Computed values

Ag2AlSnTe4 (I-4) / r²SCAN+rVV10 / mean Bader charge (Ag) 0.15 e / mean Bader charge (Al) 1.97 e / mean Bader charge (Sn) 0.73 e / mean Bader charge (Te) -0.75 e
SrAlB3O7 (Cmme) / DFT (r2SCAN) / mean Bader charge (Sr) 1.67 e / mean Bader charge (Al) 2.59 e / mean Bader charge (B) 2.43 e / mean Bader charge (O) -1.65 e
YMg2Rh3 (P-3m1) / DFT (r2SCAN) / mean Bader charge (Y) 1.58 e / mean Bader charge (Mg) 1.58 e / mean Bader charge (Rh) -1.58 e
Zr4CoAu (P4/mcc) / DFT (r2SCAN) / mean Bader charge (Zr) 0.87 e / mean Bader charge (Co) -1.90 e / mean Bader charge (Au) -1.59 e
LaMoN3 (P4mm) / DFT (r2SCAN) / mean Bader charge (La) 2.00 e / mean Bader charge (Mo) 2.30 e / mean Bader charge (N) -1.43 e
VWAs4 (Cm) / DFT (r2SCAN) / mean Bader charge (V) 1.14 e / mean Bader charge (W) 0.84 e / mean Bader charge (As) -0.50 e
La3Rh4Sn4 (Immm) / DFT (r2SCAN) / mean Bader charge (La) 1.47 e / mean Bader charge (Rh) -1.18 e / mean Bader charge (Sn) 0.08 e
GdAlO3 (R-3c) / DFT (r2SCAN) / mean Bader charge (Gd) 2.16 e / mean Bader charge (Al) 2.60 e / mean Bader charge (O) -1.58 e
Tl3SbS4 (P-1) / r²SCAN+rVV10 / mean Bader charge (Tl) 0.61 e / mean Bader charge (Sb) 1.63 e / mean Bader charge (S) -0.86 e
SrY4S6 (Cmcm) / DFT (r2SCAN) / mean Bader charge (Sr) 1.55 e / mean Bader charge (Y) 1.88 e / mean Bader charge (S) -1.51 e
CaFe2AmO6 (P2_1) / r²SCAN+U / mean Bader charge (Ca) 1.61 e / mean Bader charge (Fe) 1.88 e / mean Bader charge (Am) 2.34 e / mean Bader charge (O) -1.29 e
Ti2NbFe (P4/mmm) / DFT (r2SCAN) / mean Bader charge (Ti) 1.06 e / mean Bader charge (Nb) -0.65 e / mean Bader charge (Fe) -1.47 e
beryllium diphosphide (C2/c) / DFT (r2SCAN) / mean Bader charge (Be) 1.60 e / mean Bader charge (P) -0.80 e
TiMn5Al4 (P4/mmm) / DFT (r2SCAN) / mean Bader charge (Ti) 1.07 e / mean Bader charge (Mn) -0.62 e / mean Bader charge (Al) 0.51 e
RbBa3SbO6 (R-3c) / DFT (r2SCAN) / mean Bader charge (Rb) 0.79 e / mean Bader charge (Ba) 1.56 e / mean Bader charge (Sb) 2.87 e / mean Bader charge (O) -1.39 e
CaTa4N6 (Cmcm) / DFT (r2SCAN) / mean Bader charge (Ca) 1.50 e / mean Bader charge (Ta) 2.26 e / mean Bader charge (N) -1.76 e
Ba2La3Te6 (C2/m) / r²SCAN+rVV10 / mean Bader charge (Ba) 1.37 e / mean Bader charge (La) 1.70 e / mean Bader charge (Te) -1.30 e
MgCu6Al2 (C2/c) / DFT (r2SCAN) / mean Bader charge (Mg) 1.58 e / mean Bader charge (Cu) -0.78 e / mean Bader charge (Al) 1.55 e
TaW (Cmmm) / DFT (r2SCAN) / mean Bader charge (Ta) 0.47 e / mean Bader charge (W) -0.47 e
Ag3Br5 (P-1) / r²SCAN+rVV10 / mean Bader charge (Ag) 0.53 e / mean Bader charge (Br) -0.32 e
Sn5BiSb4 (I4/mmm) / r²SCAN+rVV10 / mean Bader charge (Sn) 0.33 e / mean Bader charge (Bi) -0.18 e / mean Bader charge (Sb) -0.37 e
BaTi4Te8 (R-3m) / r²SCAN+rVV10 / mean Bader charge (Ba) 1.45 e / mean Bader charge (Ti) 1.47 e / mean Bader charge (Te) -0.92 e
NiAlCr4S8 (F-43m) / DFT (r2SCAN) / mean Bader charge (Ni) 0.63 e / mean Bader charge (Al) 2.34 e / mean Bader charge (Cr) 1.40 e / mean Bader charge (S) -1.07 e
CsRa2Ni2F9 (R3m) / r²SCAN+U / mean Bader charge (Cs) 0.91 e / mean Bader charge (Ra) 1.77 e / mean Bader charge (Ni) 1.47 e / mean Bader charge (F) -0.82 e